Calculated properties

Crystal, Case, Theory, Remark, Result
(001)-oriented anatase TiO2 after surface hydroxylation (4.7 × 10¹⁴ terminal OH groups/cm²), "Cl atom (bonded to Hf) of intact adsorbed HfCl4, surface coverage 0.78 nm⁻²", r²SCAN ΔSCF on r²SCAN+rVV10 geometries, "its lab check passed, but had no case like this; the real surface's full reconstruction is left out", BE(Cl 2p3/2) relative to E_vac of the surface prior to adsorption (single-line experimental calibration) 204.14 eV
(2×2) adatom and rest-atom reconstruction of bare Si(111), "Cl atom (in Cl3Si; bonded to Si; one of 3 alike) of reacted SiCl4 (split into Cl3Si (on Si) and Cl (on Si)), surface coverage 0.65 nm⁻²", r²SCAN ΔSCF on r²SCAN+rVV10 geometries, "its lab check passed, but had no case like this; the real surface's full reconstruction is left out; other products may be lower", BE(Cl 2p3/2) relative to E_vac of the surface prior to adsorption (single-line experimental calibration) 204.63 eV
clean monoclinic ZrO2(-111) surface, "Cl atom (bonded to 2 Zr of the surface) of the adsorbed product of the step TiCl3* → TiCl2* + Cl* (earlier: TiCl4 dissociates at its bond to Cl), surface coverage 0.75 nm⁻²", HSE06 ΔSCF on r²SCAN+rVV10 geometries, "its lab check passed, but had no case like this; the product may have lower forms", BE(Cl 2p3/2) relative to E_vac of the surface prior to adsorption (single-line experimental calibration) 203.21 eV
adsorbate-free β-Si3N4(10-10), "Cl atom (bonded to B) of intact adsorbed BCl3, surface coverage 0.76 nm⁻²", r²SCAN ΔSCF on r²SCAN+rVV10 geometries, "its lab check passed, but had no case like this; at best metastable, as a reacted form is lower; a bond of the surface opens", BE(Cl 2p3/2) relative to E_vac of the surface prior to adsorption (single-line experimental calibration) 206.37 eV
clean Cu(111), "Cl atom (in BCl2; bonded to B, and to Cu of the surface) of the adsorbed product of the step BCl3 → BCl2* + Cl*, surface coverage 1.14 nm⁻²", PBEsol ΔSCF on r²SCAN+rVV10 geometries, "its lab check passed, but had no case like this; the product may have lower forms", BE(Cl 2p3/2) relative to the Fermi edge with single-line experimental calibration 199.10 eV
"H/Ru(0001) (1 ML, fcc hollow)", "Cl atom (bonded to Ga; one of 3 alike) of intact adsorbed GaCl3, surface coverage 0.99 nm⁻²", r²SCAN ΔSCF on r²SCAN+rVV10 geometries, "its lab check passed, but had no case like this", BE(Cl 2p3/2) relative to the Fermi edge with single-line experimental calibration 197.57 eV
"bare CoSi2(111), ending in a Si-Co-Si trilayer", "Cl atom (bonded to Mo) of intact adsorbed MoOCl4, coverage 0.91 per nm²", PBEsol ΔSCF on r²SCAN+rVV10 geometries, "its lab check passed, but had no case like this; partly dissociated, with a bond stretched by over 18%; at best metastable, as a reacted form is lower; a charge-transfer final state, so the main line may lie higher", BE(Cl 2p3/2) relative to the Fermi edge with single-line experimental calibration 197.73 eV
hydroxylated monoclinic HfO2 (001) facet with 7.6 μ-OH groups per nm², "Cl atom (bonded to Cl, and to Hf of the surface; accepting an H bond from O) of intact adsorbed Cl2, surface coverage 0.95 nm⁻²", PBEsol ΔSCF on r²SCAN+rVV10 geometries, "its lab check passed, but had no case like this; less sure, as electrons probably drifted into a level that the hole pulls down", BE(Cl 2p3/2) relative to E_vac of the surface prior to adsorption (single-line experimental calibration) 205.77 eV
AlN(10-10) with 1 ML of OH on Al and 1 ML of H on N (1 ML = one per top-layer atom of that element), "Cl atom (bonded to Zr; one of 4 alike) of intact adsorbed ZrCl4, surface coverage 1.08 nm⁻²", r²SCAN ΔSCF on r²SCAN+rVV10 geometries, "its lab check passed, but had no case like this; the surface is metastable, as it has a lower form", BE(Cl 2p3/2) relative to E_vac of the surface prior to adsorption (single-line experimental calibration) 203.19 eV
clean GaN(10-10), "Cl atom (bonded to Cl, and to Ga of the surface) of intact adsorbed Cl2, surface coverage 1.01 nm⁻²", r²SCAN ΔSCF on r²SCAN+rVV10 geometries, "its lab check passed, but had no case like this; at best metastable, as a reacted form is lower; less sure, as electrons probably drifted into a level that the hole pulls down", BE(Cl 2p3/2) relative to E_vac of the surface prior to adsorption (single-line experimental calibration) 204.71 eV
"ZnO(0001) (wurtzite, hydroxylated, 5.6 bridging OH/nm²)", "Cl atom (bonded to Cl, and to O of the surface) of intact adsorbed Cl2, surface coverage 0.92 nm⁻²", HSE06 ΔSCF on r²SCAN+rVV10 geometries, "its lab check passed, but had no case like this; the slab has an unscreened polarization field; partly dissociated, with a bond stretched by over 18%; the slab's own field lowers the top's lines by roughly 0.2 eV against the substrate's; at best metastable, as a reacted form is lower; a bond of the surface opens; less sure, as electrons probably drifted into a level that the hole pulls down", BE(Cl 2p3/2) relative to E_vac of the surface prior to adsorption (single-line experimental calibration) 203.92 eV
α-quartz SiO2(10-10) with 7.6 vicinal silanols per nm², "Cl atom (bonded to Hf; 4.6 Å above the adsorbate-free surface's top heavy atom) of intact adsorbed HfCl4, coverage 0.76 per nm²", HSE06 ΔSCF on r²SCAN+rVV10 geometries, "its lab check passed, but had no case like this", BE(Cl 2p3/2) relative to E_vac of the surface prior to adsorption (single-line experimental calibration) 204.55 eV
"hydroxylated α-Al2O3(0001), with 15.3 bridging OH per nm²", "Cl atom (in Cl3HOW; bonded to W; one of 3 alike) of the adsorbed product of the step O-WCl4* + H2O → O-WCl3(OH)* + HCl (earlier: WCl5 binds at O-H and loses Cl as HCl), coverage 0.73 per nm²", r²SCAN ΔSCF on r²SCAN+rVV10 geometries, "its lab check passed, but had no case like this; the product may have lower forms", BE(Cl 2p3/2) relative to E_vac of the surface prior to adsorption (single-line experimental calibration) 202.14 eV
"distorted, bare (100) slab of cubic TaN", "Cl atom (bonded to Mo) of intact adsorbed MoCl5, surface coverage 0.65 nm⁻²", r²SCAN ΔSCF on r²SCAN+rVV10 geometries, "its lab check passed, but had no case like this; the thin slab distorts; the surface is metastable, as it has a lower form; may be in another magnetic state; the slab is probably too thin, so it may be 0.4 eV off", BE(Cl 2p3/2) relative to the Fermi edge with single-line experimental calibration 197.32 eV
bare Ge(100) p(2×2) surface with tilted dimers, "Cl atom (in Cl3Ti; bonded to Ti; Cl-Ti 2.17 Å) of the adsorbed product of the step TiCl4 → TiCl3* + Cl*, surface coverage 0.78 nm⁻²", HSE06 ΔSCF on r²SCAN+rVV10 geometries, "its lab check passed, but had no case like this; the product may have lower forms; less sure, as electrons probably drifted into a level that the hole pulls down", BE(Cl 2p3/2) relative to E_vac of the surface prior to adsorption (single-line experimental calibration) 203.50 eV